First-principles data

| Formula | Case | Theory | Si-Sn distance (bond to the leaving group) [Å] |
|---|---|---|---|
| the fourth intermediate in the aqueous cleavage of the Si-Sn bond of SiH2(OH)-SnH3 (a cluster model of SiGeSn) by HF2⁻ | 3 further explicit waters, etchant at 1 mol/L, associative path; at this point: with the bond broken and a new group on the center | B3LYP-D4/C-PCM | 5.427 |